DFT results

Compound & Space group & Method & Result \\
\hline
MgRuSi & Fmmm & r2SCAN & interband ε2 (0.5 eV) 51; interband ε2 (0.75 eV) 43; interband ε2 (1 eV) 13; interband ε2 (1.25 eV) 7.1; interband ε2 (1.5 eV) 7.5; interband ε2 (2 eV) 8.1 \\
MoFe$_{4}$Rh & F-43m & r2SCAN & interband ε2 (3 eV) 21; interband ε2 (5 eV) 9.3 \\
AuIn2Te4 & P3m1 & r2SCAN+rVV10 & interband ε2 (3 eV) 12; interband ε2 (5 eV) 11 \\
YPt$_{2}$Al$_{3}$ & C2/m & r2SCAN & interband ε2 (3 eV) 8.1; interband ε2 (5 eV) 7.6 \\
MoPt2 & Cmcm & r2SCAN & interband ε2 (0.5 eV) 51; interband ε2 (0.75 eV) 45; interband ε2 (1 eV) 41; interband ε2 (1.25 eV) 40; interband ε2 (1.5 eV) 38; interband ε2 (2 eV) 34 \\
Mg$_{2}$RhAg & P4/mmm & r2SCAN & interband ε2 (0.5 eV) 36; interband ε2 (0.75 eV) 33; interband ε2 (1 eV) 22; interband ε2 (1.25 eV) 18; interband ε2 (1.5 eV) 16; interband ε2 (2 eV) 12 \\
ScPdAuIn & F-43m & r2SCAN & interband ε2 (3 eV) 12; interband ε2 (5 eV) 9.1 \\
Hf$_{2}$TiNi$_{2}$ & P4/mbm & r2SCAN & interband ε2 (3 eV) 12; interband ε2 (5 eV) 9.0 \\
Mg$_{2}$AgGa$_{2}$Al$_{2}$ & C2/m & r2SCAN & interband ε2 (0.5 eV) 72; interband ε2 (0.75 eV) 58; interband ε2 (1 eV) 44; interband ε2 (1.25 eV) 34; interband ε2 (1.5 eV) 30; interband ε2 (2 eV) 26 \\
MgCo$_{3}$Al$_{2}$ & P4/mmm & r2SCAN & interband ε2 (3 eV) 7.0; interband ε2 (5 eV) 11 \\
Ti$_{5}$Pd$_{4}$P$_{4}$ & I4/m & r2SCAN & interband ε2 (3 eV) 14; interband ε2 (5 eV) 8.3 \\
Li$_{5}$Au$_{2}$Tl & I4/mmm & r2SCAN & interband ε2 (3 eV) 2.7; interband ε2 (5 eV) 1.8 \\